DFT results

compound & symmetry & method & remark & result \\
\hline
KHSe & Ama2 & GGA-PBEsol & - & computed smallest direct gap 2.670 eV \\
InAl2PSb2 & P3m1 & PET-MAD-S 1.6 (machine-learned potential) & without LO-TO splitting & maximum zone-center phonon frequency (no LO-TO splitting) 356 1/cm \\